formula; symmetry; case; functional; remark; result
Rb2ZnSnSe4; Fddd; -; DFT-r2SCAN; -; magnetic moment 0.00 μB per atom
Hf2N2S; P-3m1; -; DFT-r2SCAN; -; bulk modulus 178 GPa
rock salt sodium hydride(100) surface; -; -; DFT-r2SCAN; -; ionization energy 4.41 eV
ErTiO3Br; C2/m; -; DFT-r2SCAN; -; "shear modulus 45 GPa; Young's modulus 116 GPa"
Ba6In5N; R-3c; (10-14) surface; RPBE; relaxed again to a volume 8% larger than its try's; adsorption energy of N by RPBE -0.55 eV
Hf2TcPd; Fm-3m; -; r2SCAN+rVV10; -; "shear modulus 70 GPa; Young's modulus 186 GPa"
Sc2SnN; P6_3/mmc; -; DFT-r2SCAN; -; volume 16.9 Å³ per atom
CdGaSbTe(010) surface; Pmn2_1; -; band alignment in G0W0 (on r2SCAN's bands); -; "ionisation energy by G0W0 5.40 eV; electron affinity by G0W0 at the most stable face 4.31 eV"
W2Mo3Si3; Ibam; -; DFT-r2SCAN; -; formation energy -0.30 eV per atom
Rb3Ag3Bi2; R-3m; -; r2SCAN+rVV10; -; formation energy -0.30 eV per atom
CdZnTe2; P-4m2; Li_i; r2SCAN+rVV10; -; "binding energy of one added Li atom -0.31 eV; voltage for one added Li atom -0.31 V; volume that one added Li atom takes up 22.2 Å³; change of the cell's net moment with one Li atom added 0.00 μB"
La10Te19; P4_2/n; -; r2SCAN+rVV10; -; "shear modulus 30 GPa; Young's modulus 77 GPa"